DFT results

[r2SCAN+rVV10] silver indium telluride (space group #122): single-axis rms displacement u_rms (Ag, 0 K) = 0.055 Å, single-axis rms displacement u_rms (In, 0 K) = 0.045 Å, single-axis rms displacement u_rms (Te, 0 K) = 0.043 Å
[r2SCAN] Pd17Se15 (space group Pm-3m): single-axis rms displacement u_rms (Pd, 0 K) = 0.040 Å, single-axis rms displacement u_rms (Se, 0 K) = 0.039 Å
[r2SCAN] Tm2CuB4O10 (space group #14): single-axis rms displacement u_rms (Tm, 0 K) = 0.029 Å, single-axis rms displacement u_rms (Cu, 0 K) = 0.039 Å, single-axis rms displacement u_rms (B, 0 K) = 0.048 Å, single-axis rms displacement u_rms (O, 0 K) = 0.049 Å
[r2SCAN] Ca3Al2P4 (space group #15): single-axis rms displacement u_rms (Ca, 0 K) = 0.054 Å, single-axis rms displacement u_rms (Al, 0 K) = 0.051 Å, single-axis rms displacement u_rms (P, 0 K) = 0.051 Å
[r2SCAN+rVV10] La3HfSb5 (space group P63/mcm): single-axis rms displacement u_rms (La, 0 K) = 0.037 Å, single-axis rms displacement u_rms (Hf, 0 K) = 0.032 Å, single-axis rms displacement u_rms (Sb, 0 K) = 0.038 Å
[r2SCAN+rVV10] K4(CO3)2·3H2O (space group #15): single-axis rms displacement u_rms (K, 0 K) = 0.061 Å, single-axis rms displacement u_rms (H, 0 K) = 0.134 Å, single-axis rms displacement u_rms (C, 0 K) = 0.057 Å, single-axis rms displacement u_rms (O, 0 K) = 0.076 Å
[r2SCAN+rVV10] CoTaTe2 (space group #156): single-axis rms displacement u_rms (Co, 0 K) = 0.038 Å, single-axis rms displacement u_rms (Ta, 0 K) = 0.029 Å, single-axis rms displacement u_rms (Te, 0 K) = 0.035 Å
[r2SCAN] Mn2VGa (space group Fm-3m): single-axis rms displacement u_rms (Mn, 0 K) = 0.043 Å, single-axis rms displacement u_rms (V, 0 K) = 0.042 Å, single-axis rms displacement u_rms (Ga, 0 K) = 0.041 Å
[r2SCAN] La2Ag2O2TeSe (space group #99): single-axis rms displacement u_rms (Ag, 0 K) = 0.050 Å, single-axis rms displacement u_rms (La, 0 K) = 0.034 Å, single-axis rms displacement u_rms (O, 0 K) = 0.058 Å, single-axis rms displacement u_rms (Te, 0 K) = 0.039 Å, single-axis rms displacement u_rms (Se, 0 K) = 0.045 Å
[r2SCAN] Ba4GaTaO8 (space group #65): single-axis rms displacement u_rms (Ba, 0 K) = 0.035 Å, single-axis rms displacement u_rms (Ga, 0 K) = 0.038 Å, single-axis rms displacement u_rms (Ta, 0 K) = 0.027 Å, single-axis rms displacement u_rms (O, 0 K) = 0.059 Å
[r2SCAN+rVV10] ordered Ba0.5Sr0.25Ca0.25Te (space group #10): single-axis rms displacement u_rms (Ba, 0 K) = 0.041 Å, single-axis rms displacement u_rms (Sr, 0 K) = 0.045 Å, single-axis rms displacement u_rms (Ca, 0 K) = 0.057 Å, single-axis rms displacement u_rms (Te, 0 K) = 0.042 Å
[r2SCAN+rVV10] C8H10CoN4O6S2 (space group #2): single-axis rms displacement u_rms (Co, 0 K) = 0.050 Å, single-axis rms displacement u_rms (C, 0 K) = 0.058 Å, single-axis rms displacement u_rms (O, 0 K) = 0.070 Å, single-axis rms displacement u_rms (N, 0 K) = 0.062 Å, single-axis rms displacement u_rms (H, 0 K) = 0.131 Å, single-axis rms displacement u_rms (S, 0 K) = 0.058 Å
[r2SCAN] NaInSi2O6 (space group #15): single-axis rms displacement u_rms (Na, 0 K) = 0.070 Å, single-axis rms displacement u_rms (In, 0 K) = 0.033 Å, single-axis rms displacement u_rms (Si, 0 K) = 0.040 Å, single-axis rms displacement u_rms (O, 0 K) = 0.056 Å
[r2SCAN+rVV10] ordered Rb1.5K0.5S (space group #115): single-axis rms displacement u_rms (Rb, 0 K) = 0.055 Å, single-axis rms displacement u_rms (K, 0 K) = 0.068 Å, single-axis rms displacement u_rms (S, 0 K) = 0.064 Å
[r2SCAN] Sr2Si2O5(OH)2·H2O (space group #43): single-axis rms displacement u_rms (Sr, 0 K) = 0.041 Å, single-axis rms displacement u_rms (H, 0 K) = 0.125 Å, single-axis rms displacement u_rms (Si, 0 K) = 0.043 Å, single-axis rms displacement u_rms (O, 0 K) = 0.062 Å
[r2SCAN+U] iron orthosilicate (space group #148): single-axis rms displacement u_rms (Fe, 0 K) = 0.041 Å, single-axis rms displacement u_rms (Si, 0 K) = 0.039 Å, single-axis rms displacement u_rms (O, 0 K) = 0.054 Å
[r2SCAN+rVV10] ordered GaSe0.5S0.5 (space group #164): single-axis rms displacement u_rms (Ga, 0 K) = 0.045 Å, single-axis rms displacement u_rms (Se, 0 K) = 0.044 Å, single-axis rms displacement u_rms (S, 0 K) = 0.052 Å
[r2SCAN] Zr6CuBi2 (space group #189): single-axis rms displacement u_rms (Zr, 0 K) = 0.037 Å, single-axis rms displacement u_rms (Cu, 0 K) = 0.043 Å, single-axis rms displacement u_rms (Bi, 0 K) = 0.030 Å
[r2SCAN] Ba2PtH6 (space group #64): single-axis rms displacement u_rms (Ba, 0 K) = 0.040 Å, single-axis rms displacement u_rms (Pt, 0 K) = 0.039 Å, single-axis rms displacement u_rms (H, 0 K) = 0.148 Å
[r2SCAN+U] Ca2NiMnO6 (space group #149): single-axis rms displacement u_rms (Ca, 0 K) = 0.047 Å, single-axis rms displacement u_rms (Ni, 0 K) = 0.035 Å, single-axis rms displacement u_rms (Mn, 0 K) = 0.036 Å, single-axis rms displacement u_rms (O, 0 K) = 0.055 Å
[r2SCAN+rVV10] BaZnMnSe3 (space group #63): single-axis rms displacement u_rms (Ba, 0 K) = 0.043 Å, single-axis rms displacement u_rms (Zn, 0 K) = 0.047 Å, single-axis rms displacement u_rms (Mn, 0 K) = 0.055 Å, single-axis rms displacement u_rms (Se, 0 K) = 0.045 Å
[r2SCAN] Cu4FeGe2S7 (space group C2): single-axis rms displacement u_rms (Cu, 0 K) = 0.052 Å, single-axis rms displacement u_rms (Fe, 0 K) = 0.047 Å, single-axis rms displacement u_rms (Ge, 0 K) = 0.041 Å, single-axis rms displacement u_rms (S, 0 K) = 0.050 Å
[r2SCAN] CsTlO2 (space group #166): single-axis rms displacement u_rms (Cs, 0 K) = 0.042 Å, single-axis rms displacement u_rms (Tl, 0 K) = 0.032 Å, single-axis rms displacement u_rms (O, 0 K) = 0.063 Å
[r2SCAN] BOYS (space group #148): single-axis rms displacement u_rms (Sr, 0 K) = 0.042 Å, single-axis rms displacement u_rms (Y, 0 K) = 0.036 Å, single-axis rms displacement u_rms (B, 0 K) = 0.054 Å, single-axis rms displacement u_rms (O, 0 K) = 0.063 Å